Calculated properties

* VSi2 (vanadium disilicide) in P6222, #180, sulfur interstitial defect, most stable site, S next to 4 Si and 4 V: r2SCAN Bader charge on S -2.01 e, QTAIM atomic basin volume of S 16.8 Å^3
* TaN in P-6m2, interstitial I, I takes a site of N and pushes that atom out, under 1 bar of I2, if no compound forms: r2SCAN+rVV10 on rescaled r2SCAN geometries (remark: not checked against measurements; the small cell strains the interstitial, raising its energy) log₁₀ ceq (dissolved I atoms per host atom, T = 100 °C) -221.5, log₁₀ ceq (dissolved I atoms per host atom, T = 400 °C) -125.1, log₁₀ ceq (dissolved I atoms per host atom, T = 800 °C) -80.4
* gaseous AlMe(NHMe), name: methyl(methylamido)aluminium: binary-encounter-Bethe (BEB) theory on G0W0 levels//ωB97X-D3(BJ) (remark: not checked against measurements) Maxwellian electron-impact ionization rate coefficient at Te = 2 eV 7.6e-16 m³/s, Maxwellian electron-impact ionization rate coefficient at Te = 3 eV 4.4e-15 m³/s, Maxwellian electron-impact ionization rate coefficient at Te = 5 eV 2.3e-14 m³/s, Maxwellian electron-impact ionization rate coefficient at Te = 10 eV 1e-13 m³/s
* ordered Hf0.5Zr0.5O2 in Pc, #7, carbon–carbon complex (C_{O}–C_{O}), polar orthorhombic phase, Hf and Zr in alternate (001) planes, charge -1, spin 1/2, on the O site with 2 Hf and 2 Zr at a mean 2.19 Å and the O site with 2 Hf and 2 Zr at a mean 2.19 Å, about C1 symmetry, nucleus: O with 2 Hf at 2.12 to 2.23 Å and 2 Zr at 2.17 to 2.24 Å, 2.85 Å from the atom with the most spin: HSE06 (remark: this charge is never the stable one) p-orbital spin population in the atom's PAW sphere 0.006 electrons
* monoclinic hafnia, strontium-for-hafnium substitution, charge -1, spin 1/2, about C1 symmetry, nucleus: Sr with 7 O at 2.28 to 2.48 Å, part of the defect, 2.38 Å from the atom with the most spin: PBEsol on HSE06 geometries (remark: this charge is never the stable one; the isotropic part lacks core polarization) isotropic ⁸⁷Sr hyperfine coupling constant -13.0 MHz, b(⁸⁷Sr) (hyperfine convention A∥ = a + 2b) -5.94 MHz
* S vacancy complexed with NH near the amorphous Al2O3/monolayer MoS2 interface, 1.5 Å into the monolayer MoS2 from interface 1: HISS (remark: one site in one model; shallow levels aren't counted; the passivant doesn't stay bonded at the defect) stable defect charge at EF = EV of 1L-MoS2 2 e, stable charge state with the Fermi level at the conduction band minimum of monolayer MoS2 0.00 e
* [Cd(C2O4)(OH)(H2O)2]− in water, distorted trigonal bipyramidal, singlet, ligand bound by 2 carboxyl O; ligand, in any protonation state: oxalate: B3LYP-D4/C-PCM with no outer waters d_min(Cd–O_carboxyl) 2.254 Å, longest Cd–O coordination bond length to a carboxyl donor atom 2.303 Å, cadmium–hydroxide bond length 2.122 Å, shortest Cd–O(aqua) bond length 2.376 Å, longest Cd–water bond distance 2.424 Å
* Si(111), with one CH3 on each top Si atom, etch step (*Si)3Si(CH3) + HCl(g) → (*Si)3SiCl + CH4(g) (HCl replacing CH3), 1.15 nm² cell: HSE06-D3(BJ)//r2SCAN+rVV10 with a CCSD(T) cluster correction (remark: r2SCAN+rVV10 missed its lab check on barriers; a lower path may exist) forward barrier from the adsorbed state 2.35 eV, energy of the transition state with respect to the infinitely separated reactants 2.22 eV, activation energy of the reverse reaction starting from the adsorbed products 3.58 eV, largest forward energy span between any two states of the reaction profile, including desorption 2.35 eV
* tetragonal Hf0.5Zr0.5O2 (P42/nmc) whose cation sites are 6.25% La and 6.25% Gd and whose O sites are 3.12% vacant for charge compensation, stress-free, one quasi-random Hf14Zr14La2Gd2O62 cell: HSE06 (remark: not checked against measurements; the tetragonal cell is distorted, and is tetragonal only on average; 4f levels left out) calculated VBM–CBM gap (counting any defect levels) 5.62 eV
* hydroxylated rutile SnO2 (110) surface with terminal and bridging OH densities of 4.7 and 4.7 nm⁻² respectively, reaction OH* + HCOOH → O2CH* + H2O (surface group's replacement), 1.29 nm² cell: transition-state theory on RPBE//r2SCAN+rVV10 (remark: not checked against measurements; sensitive to the slab's thickness) lg(k/s⁻¹), adsorbed state → TS, at 300 °C 0.2
* gaseous GeH2I2, name: diiodogermane: binary-encounter-Bethe (BEB) theory on G0W0 levels//ωB97X-D3(BJ) (remark: not checked against measurements) electron-impact total ionization cross section (TICS) at 70 eV 15.1 Å², electron-impact total ionization cross section (TICS) at 100 eV 13.7 Å², electron-impact total ionization cross section (TICS) at 200 eV 9.83 Å², electron-impact total ionization cross section (TICS) at 500 eV 5.33 Å², electron-impact total ionization cross section (TICS) at 1000 eV 3.12 Å²
* hexagonal La2O3 in P-3m1, Ni on La's site, net spin 2 μB at charge -1 and 1 μB at charge -2, in a metastable form at charge -1: r2SCAN (remark: it has rearranged away from the named sites; such energies were too low in their lab check) vertical optical emission energy, conduction band to defect, charge -1 before capture 0.65 eV, vertical optical transition energy for electron ionization at q = -2 2.77 eV